{"compound": "non-crystalline In–Ga–Zn oxide with [In]:[Ga]:[Zn] = 1:1:4", "system": "In atom (with a share of the trapped electrons; neighbours O at 2.18, 2.22, 2.37 and 2.41 Å; nearest metal Zn at 2.70 Å; 1.45 Å from the defect) at an O vacancy with one H 3.0 Å away (charge -1; as H on metal; the missing O was bonded to 1 In and 2 Zn; the metals nearest to the vacant site are In at 1.5 Å, Zn at 1.7 Å, Zn at 2.6 Å, Ga at 3.1 Å and Zn at 3.1 Å)", "method": "LAK ΔSCF on r2SCAN geometries", "remark": "not checked against measurements; a learned potential made the glass; metals trap two of the electrons, and in HSE06 such forms are almost never as stable as charge +1; without the cell's charged background, about 0.2 eV higher per unit of positive charge", "core-level In 3d binding-energy shift (relative to its element's mean in the defect-free film) [eV]": -0.19}